## MnCr8Hf7F48 (P-1)
r²SCAN+U results
volume per atom: 15.2 Å³ per atom

## B$_4$Mn$_3$Mo (Pm)
r²SCAN results
volume per atom: 9.1 Å³ per atom

## CrRh$_7$ (Fm-3m)
r²SCAN results
volume per atom: 13.7 Å³ per atom

## ordered Mg$_{0.2}$Zn$_{0.8}$Te (I-4)
HSE06 results
volume per atom: 29.9 Å³ per atom